Q: What does DFT (PBEsol) give for In6Al4As8SbP [P1]?
A: The hole mass (harmonic mean over directions) is 0.090 m_e and the energy of mixing from In3Al2As4Sb and In3Al2As4P in the Cm structure is 1.421 meV/atom.

Task: estimate the r2SCAN+D3(BJ) result for a 2D sheet of MoTeSe [No. 12] (2 layers thick).
Answer: hole mass (harmonic mean over directions) 3.182 m_e

Q: What does DFT (PBEsol) give for NaLiTaNbO₆ [No. 146]?
A: The hole mass (harmonic mean over directions) is 2.721 m_e and the energy of mixing from Li2TaNbO6 and Na2TaNbO6 in the R3 structure is 17.36 meV/atom.

Task: estimate the DFT (LDA) result for Rb4PdPtC4 [C2/m] (remark: doubtful).
Answer: hole mass (harmonic mean over directions) 0.525 m_e

Task: estimate the PBE+D3(BJ) result for mercury magnesium selenide (HgMgSe₂) [No. 156].
Answer: hole mass (harmonic mean over directions) 0.131 m_e

Task: estimate the PBE+D3(BJ) result for a sheet of tetradymite-type Sb2SeTe2 [R-3m] (2 layers) (remark: doubtful).
Answer: hole mass (harmonic mean over directions) 0.216 m_e

Q: What does rVV10 give for a 2D sheet of tungsten molybdenum oxide (WMoO₆) [No. 6] (2 layers thick)?
A: The hole mass (harmonic mean over directions) is 1.236 m_e.

Q: What does DFT (LDA) give for SnGeSi₂O₈ [No. 143] (remark: doubtful)?
A: The hole mass (harmonic mean over directions) is 2.947 m_e.

Q: What does DFT (PBEsol) give for tin tungsten oxide (SnWO₅) [No. 26]?
A: The hole mass (harmonic mean over directions) is 4.437 m_e.

Q: What does DFT (PBE) give for Al5InP5As [R3]?
A: The hole mass (harmonic mean over directions) is 0.393 m_e and the energy of mixing from In6P5As and Al6P5As in the R3 structure is 5.984 meV/atom.

Q: What does DFT (PBE) give for a 2D sheet of vanadium molybdenum oxide (V₂MoO₈)?
A: The hole mass (harmonic mean over directions) is 6.018 m_e.

Q: What does vdW-DF-cx give for a 2D sheet of In₆Se₅S [No. 8] (2 layers thick)?
A: The hole mass (harmonic mean over directions) is 3.374 m_e.